{"formula": "amorphous In-Ga-Zn oxide (In:Ga:Zn = 10:1:1)", "case": "O atom (bonded to 3 In and 1 Ga; 2.85 Å from the defect) at interstitial H (charge -1; as a hydroxyl; nearest metals In at 2.5 Å, In at 2.7 Å, In at 2.8 Å, Ga at 2.8 Å and Ga at 2.9 Å)", "xc": "LAK on r2SCAN geometries", "remark": "such values missed their lab check; a learned potential made the glass; it may ionize in a larger cell; metals trap two of the electrons, and in HSE06 such forms are almost never as stable as charge +1", "NQCC C_Q for ¹⁷O [MHz]": 4.44}
{"formula": "amorphous In-Zn oxide (In:Zn = 1:3)", "case": "O atom (bonded to 1 In and 3 Zn; 3.98 Å from the defect) at interstitial H (charge -1; as a hydroxyl; nearest metals Zn at 2.5 Å, Zn at 2.6 Å, Zn at 2.7 Å, Zn at 2.7 Å and In at 2.9 Å)", "xc": "r²SCAN", "remark": "such values missed their lab check; a learned potential made the glass; it may ionize in a larger cell; metals trap two of the electrons, and in HSE06 such forms are almost never as stable as charge +1; includes a lasting rearrangement of the glass", "NQCC C_Q for ¹⁷O [MHz]": -2.11, "asymmetry ηQ of the quadrupole coupling tensor": 0.54}